r²SCAN predicts that O_i in a-In-Zn-O (In:Zn = 1:2) (at a site where it rests at charge 0 as a peroxide ion, with O bonded to In at 2.18 Å, In at 2.23 Å, In at 2.32 Å, and O bonded to Zn at 2.02 Å, Zn at 2.05 Å, Zn at 2.27 Å, Fermi level at the conduction band minimum, against ½O2) (remark: a learned potential made the glass; not checked against measurements, and a related check on crystals missed; a single hole may be bound too weakly; one site in one model; includes a lasting rearrangement of the glass; a lower form of another sort isn't counted) has an energy required to form the defect in charge state -1 of 0.41 eV. DD-PBE0 predicts that one absorbed water molecule (undissociated or split into a hydroxyl pair) in amorphous InGaZnO4 prepared at a cooling rate of 270 K/ps (at a site beside a void where it rests at charge 0 as two hydroxyls, with O bonded to Ga at 1.97 Å, In at 2.31 Å, In at 2.33 Å, and O bonded to Ga at 1.94 Å, In at 2.22 Å, Fermi level at the conduction band minimum, against water vapour) (remark: a learned potential made the glass; not checked against measurements, and a related check on crystals missed; without dispersion; one site in one model) has an energy required to form the defect in charge state 0 of -1.04 eV.